Calculated properties

YScGaN3 (Cm), under biaxial strain of -3% in the (001) plane | GGA-PBEsol | unit-cell parameter a: 13.89 Å | b lattice parameter: 3.113 Å | lattice parameter c: 6.446 Å | ρ: 5.994 g/cm^3 | mean NN distance: 2.131 Å | shortest Ga nearest-neighbour distance: 2.006 Å
GeSi2N4 (P2_1/m), under uniaxial strain of -0.5% in the [001] direction | GGA-PBE | unit-cell parameter a: 7.791 Å | b lattice parameter: 2.985 Å | lattice parameter c: 7.780 Å | ρ: 3.897 g/cm^3 | mean NN distance: 1.755 Å | shortest N nearest-neighbour distance: 1.738 Å